crystal  symmetry  case  functional  remark  result
aluminum nitride (AlN)  P6_3mc, #186  N recoil, hexagonal wurtzite lattice, struck atom bound to 4 aluminum atoms, cell of 192 atoms at 0 K, a single 22.6 eV recoil in the [0.45 -1 0.55 0.56] direction, 32° from heading straight for a bonded atom, initial line of flight missing the aluminum atom 1.6 Å ahead by 1.0 Å  RPBE on r2SCAN geometries  not checked against measurements  stored energy E_stored of the displacement damage after structural relaxation 9.09 eV
diamond cubic Si  Fd-3m  Ni on Si's site, net spin 1 μB at charge +1 and 0 μB at charge 0  HSE06 + one-dimensional multiphonon theory  the spin is unsure; near or past the s-wave limit, so it only shows fast capture; such values missed their lab check badly, and real capture can be far faster  σp (direct multiphonon, 300 K, q = 0) 6.4e-14 cm²; σp (direct multiphonon, 150 K, q = 0) 1.2e-13 cm²; σp (direct multiphonon, 450 K, q = 0) 4.3e-14 cm²; hole trapping coefficient at 300 K via direct multiphonon emission, trap charge state 0 prior to capture 9.9e-07 cm³/s; apparent activation energy Eσ for hole capture at charge 0, from the cross-section near 300 K -0.02 eV
S in place of one Ir atom 4.4 Å below the Ir(111) surface  -  -  RPBE on rescaled rev-vdW-DF2 geometries  the same calculation in rev-vdW-DF2 missed its lab check on pure metals  reaction energy for substituting S for Ir, consuming H2S(g) and releasing H2(g) and Ir(s) 2.84 eV
clean C54-TiSi2(001)  -  reaction hexyne → C6H9* + H* (by C-H scission; hexyne = 3-hexyne), 1.57 nm² supercell  r2SCAN+rVV10  the slab has a lower form  transition-state Bader charge of the reacting Ti atom 1.37 e; transition-state Bader charge of the reacting C atom -0.10 e; transition-state Bader charge of the reacting H atom -0.30 e
a shorted capacitor of polar (Pca21) Hf0.5Zr0.5O2 (001) between Mo(110) electrodes  -  8 cation planes thick, ordered alloy, bcc Mo strained to fit the film, abrupt single-domain model, polarization counted from cubic fluorite, with La in place of all the outermost cations and 1/2 O removed for each outermost cation at its top interface, polarized toward the top interface, at the interface that the polarization points away from  r2SCAN+rVV10  not checked against measurements  interfacial O–Mo contact density (O in the film, Mo in the electrode) 18.9 per nm²; smallest interatomic separation between film-side O and electrode-side Mo 2.07 Å; mean separation of film O and electrode Mo atoms in contact across the interface 2.19 Å; interfacial Hf–Mo contact density (Hf in the film, Mo in the electrode) 12.6 per nm²; smallest interatomic separation between film-side Hf and electrode-side Mo 2.94 Å; mean separation of film Hf and electrode Mo atoms in contact across the interface 3.41 Å
a free-standing (11-20) film of 6 cation layers cut from wurtzite (P63mc) ZnO  -  bare  r2SCAN+rVV10  not checked against measurements  mean d(M–O_3c) at the surface 1.89 Å; average Bader charge of surface O_3c -1.21 e
amorphous InGaZnO4  -  In atom (with a share of the trapped electrons; neighbours O at 2.11, 2.12, 2.19 and 2.36 Å; nearest metal In at 3.07 Å; 1.75 Å from the defect) at an O vacancy (charge 0; the missing O was bonded to 3 In and 1 Ga; nearest metals In at 1.8 Å, In at 2.0 Å, In at 2.2 Å, Ga at 2.4 Å and Ga at 3.3 Å)  HSE06 ΔSCF on r2SCAN geometries  not checked against measurements; a learned potential made the glass  XPS chemical shift ΔEb of the In 3d level relative to its mean in the defect-free film -0.27 eV
amorphous indium gallium zinc oxide with an atomic ratio of In:Ga:Zn = 4:2:3  -  O atom (bonded to 3 In; 3.45 Å from the defect) at an O vacancy (charge 0; the missing O was bonded to 2 In, 1 Ga and 1 Zn; nearest metals In at 1.7 Å, Zn at 1.9 Å, In at 2.5 Å, Ga at 2.6 Å and Zn at 3.5 Å)  HSE06 on r2SCAN geometries  such values missed their lab check; a learned potential made the glass; it may ionize in a larger cell  ¹⁷O quadrupolar coupling constant C_Q 5.23 MHz